First-principles data

Within rev-vdW-DF2, the reaction Ni(CO)* → Ni* + CO* on Ni(111) (remark: the saddle has no imaginary mode on a rigid slab) is found to have a Ni-C distance in the transition state (breaking bond) of 2.98 Å, a net Bader charge on the adsorbate in the transition state of -0.27 e and a zero-point correction to the forward barrier of 0.00 eV.

Within HSE06 on r2SCAN geometries, a Ga atom (bonded to 5 O; 3.29 Å from the defect) at interstitial H (charge +1; as a hydroxyl; nearest metals Zn at 2.2 Å, Ga at 2.3 Å, In at 2.4 Å, In at 2.6 Å and Zn at 2.7 Å) in InGaZnO4 (amorphous) (remark: such values missed their lab check; a learned potential made the glass) is found to have a quadrupole coupling C_Q of ⁷¹Ga of -20.2 MHz.